Calculated properties

## solid Al(hfac)3, molecular crystal, space group P21/c, 4 formula units per primitive cell, hypothetical packing copied from the Cr analogue
rev-vdW-DF2 results
remark: this method missed its lab check on differences between like compounds; melting and decomposition are ignored; this method overstates metal-organics' vapor pressures, on average over tenfold; a very soft mode may overstate the entropy and pressure; this functional's sublimation energies depend on the pseudopotentials
log10 of the vapor pressure in Pa at -25 °C: -2.2
log10 of the vapor pressure in Pa at 25 °C: 1.9

## amorphous GeSe2, reaction Ge-Se + NH3 → Ge-NH2 + H-Se of one molecule with one Ge-Se bond, at one 2.4 Å bond picked as typical, with the attacked Ge bonded to 4 Se, and the leaving Se to 2 Ge at an angle of 101° to the bond
r2SCAN+rVV10 results
remark: not checked against measurements; a learned potential made the glass
pre-reaction complex (PRC) formation energy from the free gas molecule and the empty glass host: 0.37 eV

## Si(100)-(2×1), with one H on each dimer atom, etch step F2(g) → F (on a further Si and a further Si) + F (on the site's neighbour Si), with the surface's Si-Si parted (the first reaction of F2 near the Si-Si back bond of (*Si)2(*SiH)SiH; biaxially strained by -2%), 1.14 nm² cell
r2SCAN+rVV10 results
change in outward dipole moment per cell from the initial surface to the adsorbed products: -0.02 e Å

## bare (100)-oriented copper surface, C atom (in C2H6N; bonded to 3 H and N; one of 2 alike) of the adsorbed product of the step Ti(NMe2)4 → Ti(NMe2)3* + NMe2*, 0.99 nm⁻² coverage
r2SCAN on r2SCAN+rVV10 geometries results
remark: the product may have lower forms
Bader atomic charge q(C) in the electronic ground state: 0.39 e
Q<sub>Bader</sub> of C (final state, incl. core-hole charge): -0.76 e
Bader electron gain ΔN of the adsorbate in response to core ionization (overestimates the transferred charge): 0.56

## amorphous oxide of In and Zn in the atomic ratio 1:1, In atom (with a share of the trapped electrons; neighbours O at 2.13, 2.14, 2.19 and 2.33 Å; nearest metal In at 2.92 Å; 2.01 Å from the defect) at an O vacancy (charge 0; the missing O was bonded to 4 In; nearest metals In at 1.4 Å, In at 2.0 Å, In at 2.4 Å, In at 2.5 Å and Zn at 3.3 Å)
r²SCAN results
remark: such values missed their lab check, which had only other elements; a learned potential made the glass
¹¹⁵In NMR quadrupolar coupling parameter C_Q: -201 MHz
asymmetry parameter of the nuclear quadrupole interaction: 0.62

## gaseous SnMe4, name: tetramethyltin
binary-encounter-Bethe (BEB) theory on Hartree-Fock orbitals with an ωB97M-V threshold results
remark: this method missed its lab check
total electron ionization (EI) cross-section maximum: 16.5 Å²

## AlAs (F-43m) with Zn on 3.12% of the Al sites (6.8×10²⁰ cm⁻³), periodic array of neutral dopants, at the undoped r2SCAN lattice, no spin-orbit coupling
HSE06 on r2SCAN geometries results
remark: not checked against measurements
hole Fermi energy (E<sub>v</sub> − E<sub>F</sub>) with the acceptors replaced by host atoms and their holes compensated by jellium: 0.153 eV

## PtF<sub>3</sub>* → PtF<sub>2</sub>* + F* on Pt(111)
harmonic transition-state theory on rev-vdW-DF2 results
remark: this method missed its lab check on barriers
decadic logarithm of the forward rate coefficient in s⁻¹ at 200 °C: 3.0
decadic logarithm of the forward rate coefficient in s⁻¹ at 300 °C: 4.7
decadic logarithm of the forward rate coefficient in s⁻¹ at 400 °C: 5.9
log₁₀(k_−1/s⁻¹), reverse step, per site with θ = 1 for each reacting adsorbate, T = 300 °C: 7.2

## interfacial Ga in the Mo(110)/N-TiN(111) coincidence interface (N-terminated TiN), interfacial solute density of one atom per 0.98 nm², 14:13 surface cells in coincidence at 0.8°, TiN side strained by 0.2% and -2.7%
PBEsol results
remark: the same calculation in r2SCAN missed its lab check; an idealized interface, with no sites tried inside the TiN; the fracture surfaces are metastable
Rice-Wang change in work of separation per solute atom, solute on the TiN fracture surface (negative if embrittling): -1.06 eV

## amorphous multicomponent oxide with In, Ga and Zn cations in a mole ratio of 2:3:1, Zn atom (bonded to 4 O; to 5 O without the defect; 3.60 Å from the defect) at interstitial H (charge -1; as a hydroxyl; nearest metals Ga at 2.3 Å, Ga at 2.4 Å, In at 2.7 Å, In at 2.8 Å and In at 3.0 Å)
r²SCAN results
remark: not checked against measurements; a learned potential made the glass; metals trap two of the electrons, and in HSE06 such forms are almost never as stable as charge +1; includes a lasting rearrangement of the glass; without the cell's charged background, about 0.2 eV higher per unit of positive charge; with the core hole its sign may differ
initial-state contribution to the Zn 1s binding energy shift from the average over Zn atoms in the defect-free film: -0.35 eV
change in the atom's initial-state Zn 1s binding energy on introducing the defect: -0.55 eV

## NbN (space group P-6m2), Na on Nb's site
PBEsol on r2SCAN geometries results
remark: not checked against measurements; a structure wasn't relaxed in its final electronic state
Na impurity formation energy, referenced to bulk Na and bulk Nb: 3.84 eV

## amorphous Si<sub>42</sub>C<sub>10</sub>O<sub>64</sub> cell representing H-free SiOC with 9 at.% C, reaction Si-O + HBr → Si-Br + H-O of one molecule with one Si-O bond, site selected as typical, Si–O distance 1.66 Å, first shell of 3 O and 1 C for the attacked Si and 2 Si for the leaving O, Si–O–Si = 129°
r2SCAN+rVV10 results
remark: the glass is a bond-switching model; rough, as the saddle's unstable mode wasn't resolved; the attacked bond doesn't fully break
zero-point vibrational energy (ZPVE) correction to the saddle-point energy relative to the free molecule and the gas-free glass: 0.11 eV

## O vacancy near the interface in Hf<sub>0.5</sub>Zr<sub>0.5</sub>O<sub>2</sub>/SiO<sub>2</sub>/Si(001), 0.1 Å into the amorphous SiO2 from interface 2, the first interface of SiO2 with Hf0.5Zr0.5O2, at a site bonded to 1 Hf + 1 Si + 1 Zr
HSE06 results
remark: one site in one model
total spin magnetization in charge state +2: 0.00 Bohr magnetons
minimum Si-Hf distance across the vacancy (q = +2): 3.51 Å

## RhAl (space group Pm-3m), Ni<sub>Rh</sub> defect
r²SCAN results
Ni Bader charge: -1.27 e
Ni magnetic moment: 0 Bohr magnetons
V<sub>rel</sub>: -2.2 Å3
minimum Ni-Al distance: 2.54 Å
minimum Ni-Rh distance: 2.97 Å

## clean InP(110), N atom (in C6H18N3Sn; bonded to 2 C and Sn, and to In of the surface; one of 2 alike) of reacted Sn(NMe2)4 (split into C6H18N3Sn (on In) and C2H6N (on P)), 0.68 nm⁻² coverage
PBEsol ΔSCF on r2SCAN+rVV10 geometries results
remark: not checked against measurements; other products may be lower
nitrogen 1s binding energy minus that of nitrogen bonded to 2 carbon atoms and one tin atom in gaseous Sn(NMe2)4: -0.42 eV

## bilayer of α-In2Se3-type Ga2Te3 (fourfold side up) on α-In2Se3-type Ga2Te3 (fourfold side down) in AbBcA BcAaB stacking, stacking written from the bottom layer up, anion sites capitalized
optB86b-vdW results
remark: not checked against measurements; rough, as the gap is nearly or fully closed; a layer's own planes slip at some shifts, so it may keep its form only by symmetry; sensitive to the choice of valence shells
interlayer distance between facing atomic planes: 3.009 Å

## hydroxylated α-Al2O3(0001), with 15.3 bridging OH per nm², band of the antisymmetric C-H stretch of CH2 bonded to two C (one mode per cell) at the reacting site after the step Ru(chd)(CO)3 → Ru(chd)(CO)2* + CO (chd = 1,3-cyclohexadiene), 1.4 nm² cell
r2SCAN+rVV10 results
remark: such values missed their lab check in r2SCAN+rVV10; the product may have lower forms
harmonic vibrational wavenumber ν̃: 3060 cm^-1
anharmonicity-corrected wavenumber (Morse model): 2926 cm^-1
harmonic vibrational frequency upon H-to-D isotopic substitution: 2264 cm^-1

## 4H-SiC (space group P6<sub>3</sub>mc), Ge<sub>Si</sub>-V<sub>C</sub> complex, at the h site of Si and the k site of C, spin moment 1 μB in charge state -1 and 0 μB in charge state -2
r²SCAN results
remark: such values missed their lab check
relaxation energy in charge state -1, from the equilibrium geometry of charge state -2: 0.57 eV
S<sub>HR</sub> in charge state -1, from the geometry of charge state -2: 20
effective mode energy in charge state -1, one-dimensional -1/-2 configuration coordinate: 25 meV
relaxation energy in charge state -2, from the equilibrium geometry of charge state -1: 0.66 eV
S<sub>HR</sub> in charge state -2, from the geometry of charge state -1: 18
effective mode energy in charge state -2, one-dimensional -1/-2 configuration coordinate: 34 meV

## antimonselite (Sb<sub>2</sub>Se<sub>3</sub>), Ag<sub>i</sub> defect, chemical potentials referenced to the elemental phases
r2SCAN+rVV10 with HSE06 band edges results
remark: a lower state may be missing; not checked against measurements
defect formation energy E^f for a mid-gap Fermi level: 0.53 eV
lowest-formation-energy charge state at midgap: 1 e

## Ir(hfac)(CO)<sub>2</sub>(ads) → Ir(CF<sub>3</sub>C(O)CC(CF<sub>3</sub>)O)(CO)<sub>2</sub>(ads) + H(ads) on Ir(111) bearing 15.5 Zn atoms per square nanometre, 1.61 nm² cell, hfac: hexafluoroacetylacetonate
r2SCAN+rVV10//rev-vdW-DF2 results
remark: the same calculation in rev-vdW-DF2 missed its lab check on clean surfaces' barriers
E<sub>a</sub> from the adsorbed reactant: 2.28 eV
transition-state energy relative to the gas-phase reactant: 0.58 eV

## intact Si-Si bond near the interface of SiO<sub>2</sub> atop strain-relaxed Si<sub>0.5</sub>Ge<sub>0.5</sub>(001), 0.5 Å into the Si0.5Ge0.5 from interface 1, at a site bonded to 1 Ge + 1 O + 2 Si
HISS results
remark: one site in one model; shallow levels aren't counted
lowest-energy charge state over the entire Si<sub>0.5</sub>Ge<sub>0.5</sub> bandgap: 0.00 e

## an N vacancy near the interface of SiO2 on GaN(1-100), 1.7 Å into the GaN from interface 1, at a site bonded to 4 Ga
TASK results
remark: one site in one model; one charge is only metastable; the defect moves or rebonds away from this site; includes a wider rearrangement of the stack; the same calculation in HSE06 missed its lab check
defect transition level (+1/-1) above E<sub>V</sub> of GaN: 3.17 eV

## hydroxylated hexagonal La<sub>2</sub>O<sub>3</sub>(0001) surface at a coverage of 10.0 OH nm⁻², N atom (in C6H19N3OTa; bonded to 2 C and Ta) of the adsorbed product of the step O-Ta(NMe2)4* + H2O → O-Ta(NMe2)3(OH)* + HNMe2 (earlier: Ta(NMe2)5 binds at O-H and loses NMe2 as HNMe2), 0.83 nm⁻² coverage
PBEsol ΔSCF on r2SCAN+rVV10 geometries results
remark: not checked against measurements; one of several forms of this termination; the surface is metastable, as it has a lower form; the product may have lower forms; a little less sure, as it converged slowly
core-level N 1s binding-energy shift relative to N bonded to 2 C and Ta in gaseous Ta(NMe2)5, a mean over 5 such atoms: -2.00 eV

## short-circuited TiN(111)/Pca2_1-Hf<sub>0.5</sub>Zr<sub>0.5</sub>O<sub>2</sub>(001)/TiN(111) heterostructure with each electrode terminated by its Ti plane, 8 cation planes thick, ordered alloy, rock-salt TiN strained to fit the film, abrupt single-domain model, polarization counted from cubic fluorite, with V in place of all the outermost cations and 1/2 O added for each outermost cation at its top interface, polarized away from the top interface, planes counted from the interface that the polarization points away from
r2SCAN+rVV10 results
remark: not checked against measurements; some inner layers became distorted
Bader charge averaged over the cations in cation plane 7: 2.55 e
Bader charge averaged over the cations in cation plane 8: 2.01 e

## single Hf adatom on the Rh(111) surface
transition-state theory on RPBE with PBEsol's prefactor results
remark: the same calculation in r2SCAN+rVV10 missed its lab check on barriers
hopping rate per path in the easiest direction at 25 °C: 1.8e+07 s⁻¹
hopping rate per path in the easiest direction at 100 °C: 1.8e+08 s⁻¹
hopping rate per path in the easiest direction at 250 °C: 2.5e+09 s⁻¹
hopping rate per path in the easiest direction at 400 °C: 1.1e+10 s⁻¹

## amorphous La<sub>2</sub>Si<sub>2</sub>O<sub>7</sub> network, reaction Si-O + HF → Si-F + H-O of one molecule with one Si-O bond, single site chosen for a low-energy product: bond length 1.64 Å, Si under attack bound to 4 O, departing O bound to 1 Si and 2 La with angles of 96° and 108° to that bond
rev-vdW-DF2 on r2SCAN+rVV10 geometries results
remark: barely checked against measurements; a learned potential made the glass; other bonds change too; probably about 0.2 eV too low, to judge by coupled cluster on molecules; the search is unsure in glasses with a metal; the highest of 2 saddles; a higher saddle may lie on the way
TS energy (relative to the isolated molecule and bare glass): 0.27 eV

## chlorine transfer from cyclo[C(CH<sub>3</sub>)(SiCl<sub>2</sub>)CHCHCHCH]* to the Sc/Si-terminated ScSi(010) surface (forming cyclo[C(CH<sub>3</sub>)(SiCl)CHCHCHCH]* + Cl*, axes c < a < b)
r2SCAN+rVV10//rev-vdW-DF2 results
remark: the same calculation in rev-vdW-DF2 missed its lab check; the saddle is mainly another motion than the bond's breaking; further bonds break past the saddle; the top lies below the separated reactants or products
E<sub>a</sub> from the adsorbed reactant: 0.04 eV

## parallel bilayer of CdI2-type ZnCl2 midway between AbC AbC and AbC BcA stacking, stacking written from the bottom layer up, anion sites capitalized
r2SCAN+rVV10 results
remark: not checked against measurements
E − E(AbC AbC): 9.64 meV per unit cell
interlayer distance between facing atomic planes: 3.194 Å

## OH-terminated α-cristobalite SiO<sub>2</sub>(101), 4.9 single SiOH/nm², reaction O-Zr(NEtMe)3* + OH → O-Zr(NEtMe)2(OH)* + NEtMe (ligand's substitution by a radical; following O-H* + Zr(NEtMe)4 → O-Zr(NEtMe)3* + HNEtMe; the grafted Zr is bonded to one O and one OH of the surface), surface cell area 1.63 nm²
r2SCAN+rVV10 results
remark: not checked against measurements
overall reaction energy, from separated reactants to separated products: -1.76 eV

## N<sub>2</sub>O(ads) → NO(ads) + N(ads) on acetylacetonate-covered Ru(0001) (2.5 ligands/nm²), 1.59 nm² cell, acac: acetylacetonate
harmonic transition-state theory on rev-vdW-DF2 results
remark: this method missed its lab check on clean surfaces' barriers
decadic logarithm of the forward rate coefficient in s⁻¹ at 200 °C: 11.2
decadic logarithm of the forward rate coefficient in s⁻¹ at 300 °C: 11.5
decadic logarithm of the forward rate coefficient in s⁻¹ at 400 °C: 11.7
log₁₀(k_−1/s⁻¹), reverse step, per site with θ = 1 for each reacting adsorbate, T = 300 °C: -4.9
log10 γ (reaction probability per gas-phase collision with the surface, no blocking by the layer, 300 °C): 0.0

## monoclinic HfO<sub>2</sub> (space group P2<sub>1</sub>/c), In<sub>Hf</sub>-Ti<sub>Hf</sub> complex, charge 0, spin 1/2, about C1 symmetry, nucleus: Ti with 7 O at 1.89 to 2.27 Å, part of the defect, 2.05 Å from the atom with the most spin
r2SCAN on HSE06 geometries results
remark: transition-metal guests' couplings missed their lab check; a lower, rearranged state exists; the orbital term is left out, and may be large; in a test radical the isotropic part was over 25% off the all-electron value
⁴⁷Ti anisotropic hyperfine coupling b (A∥ = a + 2b): -0.26 MHz

## non-polar orthorhombic (Pbcn) ZrO2 with S on 3.12% of the anion sites, fully relaxed Zr<sub>32</sub>O<sub>62</sub>S<sub>2</sub> supercell
r2SCAN+rVV10 results
remark: not checked against measurements
calculated band gap E<sub>g</sub> (counting any defect levels): 3.99 eV